{"compound": "B20 CrSi", "system": "uniaxially strained by -1.5% along [110]", "method": "DFT (LDA)", "density of states within about 0.2 eV of the Fermi level [states/eV per atom]": 1.045}